Calculated properties

amorphous In-Zn oxide (In:Zn = 1:5), Zn atom (bonded to 4 O; 2.98 Å from the defect) at interstitial H (charge +1; as a hydroxyl; nearest metals Zn at 2.3 Å, Zn at 2.4 Å, Zn at 2.6 Å, Zn at 2.7 Å and Zn at 2.8 Å) by r2SCAN (remark: not checked against measurements; a learned potential made the glass; includes a lasting rearrangement of the glass; without the cell's charged background, about 0.2 eV higher per unit of positive charge; with the core hole its sign may differ) => Zn 1s binding energy shift without final-state effects, relative to the Zn average in the defect-free film -0.04 eV, Zn 1s binding energy shift without final-state effects, relative to the same atom in the absence of the defect -0.12 eV
fourth intermediate in the aqueous cleavage of the Si-N bond of SiF3-NHSi(NH2)3 (a cluster model of silicon nitride) by F⁻, 3 further explicit waters, etchant at 1 mol/L, associative path; at this point: adduct by B3LYP-D4/C-PCM => Si–N_LG distance (LG: leaving group) 2.002 angstrom, new Si–O bond length 1.748 angstrom, angle θ between the newly formed bond and the bond to the leaving group (LG) 90 deg
COOH* on Br-precovered Mo(321), 6.3 Br nm⁻², slab cell with a surface area of 1.11 nm² by optB88-vdW//rev-vdW-DF2 (remark: the same calculation in rev-vdW-DF2 missed its lab check on clean surfaces) => ΔEf (vs. H2O(g), CH4(g), H2(g)) 1.09 eV, coverage-induced change in adsorption energy from the clean surface (positive if weaker) 0.78 eV
wurtzite ZnO in P63mc, Sn on Zn's site next to interstitial H, net spin 0 μB at charge +3 and 1 μB at charge +2, in a metastable form at charge +3 by HISS (remark: one charge is never the lowest (negative U); the pair isn't bound at some charges; one vibration describes it poorly; from an extrapolated curve; such barriers missed their lab check, and real ones can be far lower) => ΔEb for electron capture, q = +3 (classical, from potential energy curves along the configuration coordinate) 0.01 eV
rutile (titania), magnesium replacing titanium neighboring aluminum replacing titanium, charge 0, spin 1/2, about C1 symmetry, nucleus: O with 1 O at 1.33 Å, 1 Al at 1.94 Å, 1 Mg at 2.29 Å and 1 Ti at 2.63 Å, 1.33 Å from the atom with the most spin by DD-PBE0 on HSE06 geometries (remark: a lower, rearranged state exists; the sign means little, as η is near 1) => ¹⁷O quadrupolar coupling constant CQ -14.8 MHz
a-GaZnO (Ga:Zn = 5:1), Zn atom (bonded to 4 O at 1.92 to 1.99 Å), quenched sample no. 6, free of defects by r2SCAN (remark: such values missed their lab check; a learned potential made the glass) => ⁶⁷Zn quadrupole coupling constant (C_Q) -15.0 MHz, EFG asymmetry parameter η 0.62
ZnTe (F-43m) at a substitutional N doping level of 2.8×10²⁰ cm⁻³ (Te-site dopant fraction x = 1.56%), regular array of uncharged dopant atoms, r2SCAN+rVV10-optimized cell of the undoped host, spin-orbit effects omitted by r2SCAN (remark: the same calculation in HSE06 missed its lab check) => shift of the absorption onset to higher energy on adding as many holes to the rigid bands of the undoped host 0.198 eV, hole optical mass from rigid-band filling of the pure host to the same carrier concentration 0.509 mₑ, unscreened plasma frequency ħω_p (rigid-band model of the undoped host, same hole density) 0.868 eV
amorphous indium gallium zinc oxide with an atomic ratio of In:Ga:Zn = 1:3:6, O atom (bonded to 1 In and 3 Zn at 1.93 to 2.12 Å), quenched sample no. 7, free of defects by r2SCAN (remark: such values missed their lab check; a learned potential made the glass) => C_Q (e²qQ/h) of ¹⁷O 0.88 MHz, EFG asymmetry parameter η 0.88
hexagonal lanthanum(III) oxide, strontium replacing lanthanum neighboring nitrogen replacing oxygen, charge +3, spin 1/2, on the O site with 4 La at a mean 2.39 Å, about C1 symmetry, nucleus: O with 1 N at 1.35 Å, 1 Sr at 2.45 Å and 3 La at 2.52 to 3.26 Å, 1.35 Å from the atom with the most spin, mean of 2 alike by DD-PBE0 on HSE06 geometries => a_iso(¹⁷O) -20.3 MHz, anisotropic ¹⁷O hyperfine coupling constant b (A∥ = a + 2b) -34.2 MHz, ¹⁷O quadrupolar coupling constant CQ -12.3 MHz, ∫(ρ↑ − ρ↓) dV over the atom's Voronoi cell 0.188 electrons
SiHI2 adsorbed on Si-terminated tetragonal MoSi2(112) precovered with 3.6 (Cp) per nm², slab cell with a surface area of 1.65 nm² by r²SCAN+rVV10//rev-vdW-DF2 (remark: the same calculation in rev-vdW-DF2 missed its lab check on clean surfaces; the layer rearranges into a higher form than its reference, and a lower one may exist; an adsorbed state may be short-lived; the search may have missed a lower arrangement of the layer; the clean surface's cell may differ in width) => coverage-induced change in adsorption energy from the clean surface (positive if weaker) 1.36 eV
W in Im-3m, randomly placed F atoms on W sites, 6.0 per 100 lattice sites, atoms at rest, averaged over directions by PBEsol + Kubo-Greenwood (remark: spin-orbit coupling, which is left out, would probably raise it; many defects may have changed form on relaxing) => residual (zero-temperature) resistivity 69.9 uOhm cm, ρ_res/c (c = defect concentration) 12 μΩ cm per % of sites
α-cristobalite SiO2(101) surface with 4.9 single silanol groups per nm², C atom (in CH3F4W; bonded to 3 H and W) of the adsorbed product of the step O-WF5* + AlMe3 → O-WMeF4* + AlMe2F (earlier: WF6 binds at O-H and loses F as HF), coverage 0.61 × 10¹⁴ cm⁻² by HSE06 ΔSCF on r²SCAN+rVV10 geometries (remark: its lab check passed, but had no case like this; the product may have lower forms) => C 1s binding energy (referenced to the vacuum level of the adsorbate-free surface, calibrated to one measured line) 290.01 eV